Computed values

At the GGA-PBEsol level, a neutral calcium vacancy defect (site 1 of 3) in Ca5Pd2Ge in Fmmm, No. 69 (32-atom cell) shows a N(E) within ~0.4 eV of E_F of 0.483 states/eV per atom.

According to GGA-PBEsol, HfZrAg in P4/mmm (remark: without LO-TO splitting) has a top zone-centre optical mode of 189 1/cm.

According to HSE, a neutral Ge-on-Ti antisite in Ti2Pd9Ge in P4/mmm (48-atom cell, from the pure elements) (remark: doubtful: it includes the strain energy of another functional's geometry) has an energy of formation of 0.58 eV.

According to r²SCAN, BaTaNb3O6 in I4/mmm, No. 139 has a calculated band-gap energy of 0.00 eV.

At the LDA+SOC level, a neutral magnesium vacancy defect (site 3 of 3) in Mg5HfAu6 in P-1, No. 2 (24-atom cell) shows a N(E) within ~0.4 eV of E_F of 0.393 states/eV per atom.

According to r²SCAN, Y3Se2 in P-3m1, No. 164 has a N(E) within ~0.4 eV of E_F of 0.672 states/eV per atom.

At the r²SCAN level, a (111)-oriented RhPt3 surface in Pm-3m, No. 221 (6.7 Å film) shows a mean NN distance of 2.730 Å, a film thickness (nucleus to nucleus) of 4.531 Å and a shortest interatomic distance d_min of 2.709 Å.

At the LDA level, selenium substituting for iodine (site 3 of 4) in HgI2Cl in P1, No. 1 (1 in 16) (remark: doubtful: it includes the strain energy of another functional's geometry) shows a ΔE_sub of 1.35 eV.

At the PBEsol+DMFT level, a (10-10)-oriented Cs2LiCrBr6 surface in P-3m1, No. 164 (12.9 Å film) shows a calculated band-gap energy of 1.80 eV.

At the r²SCAN level, Al substituting for Fe in Zr3FeN in Cmcm (1 in 6) (remark: doubtful: a missing or small moment may come from starting with too little spin, or none) shows a ΔE_sub of -0.84 eV.

At the DD-PBE0 level, chlorine substituting for oxygen (next to 2 Al, 1 Fe and 1 Mg) in MgFeAlO4 in Imma, No. 74 (1 in 16) (remark: doubtful: the run may have ended in a false, metastable or unconverged electronic or spin state) shows a calculated widest DOS gap near the Fermi level E_F of 1.189 eV and a calculated electronic gap between occupied and empty levels of 1.189 eV.

According to GGA-PBEsol, Ni6Ag2CoCu3Sn4 in Cm, No. 8 has a volume of 13.6 Å³/atom.

At the GGA-PBEsol level, a (0001)-oriented Ti2Pt3Zn2 surface in R-3m, No. 166 (13.2 Å film) shows a surface energy of 0.99 J/m².

At the r²SCAN level, nickel substituting for palladium in LaPd2F8 in C2/m, No. 12 (1 in 6) shows a maximum local spin moment of 1.853 Bohr magnetons.

According to HSE, Zr substituting for Ti (next to 4 Co, 6 Ti and 4 W) in Ti4WCo3 in P4/mmm (1 in 16) has a ΔE_sub of 0.70 eV.

At the GGA-PBEsol level, Zn2CdHgSe4 in I-42m, No. 121 shows a formation energy of -0.51 eV atom⁻¹.